At the DFT-PBE level, a neutral Si vacancy (site 3 of 3) in Sn2Si3C5 (R3m) (30-atom cell) (remark: doubtful: the moment doesn't fit the electron count, so bands are partly filled on this k-mesh) shows a net spin magnetization integrated over the cell of 1.678 μB and a largest local magnetic moment (spin contribution) of 0.714 μB.
According to DFT-PBE, a neutral Al vacancy (site 5 of 8) in Al8P7As (R3m) (48-atom cell) (remark: doubtful: the moment doesn't fit the electron count, so bands are partly filled on this k-mesh) has a net spin magnetization integrated over the cell of 1.952 μB and a largest local magnetic moment (spin contribution) of 0.239 μB.
According to SCAN, a neutral tungsten vacancy (V_W) in cubic tungstic oxide (32-atom cell) has a net spin magnetization integrated over the cell of 6 μB and a largest local magnetic moment (spin contribution) of 0.791 μB.
According to PBE+D3(BJ), antimony at the selenium position (Sb_Se) (site 1 of 2) in tungsten sulfide selenide (C2/m) (1 in 8) (remark: doubtful) has a net spin magnetization integrated over the cell of 0.498 μB and a largest local magnetic moment (spin contribution) of 0.057 μB.